First-principles data

* α-cristobalite SiO₂(101) slab with single (Q3) silanols at a coverage of 4.9 nm⁻², C atom (bonded to 2 H, C and Al; C-C 1.54 Å, C-Al 2.00 Å; one of 2 alike) of intact adsorbed Al(iBu)3, areal coverage of 0.61 per square nanometer: HSE06 ΔSCF on r2SCAN+rVV10 geometries (remark: not checked against measurements) core-level C 1s binding-energy shift (relative to C bonded to 2 H, C and Al in gaseous Al(iBu)3) -0.63 eV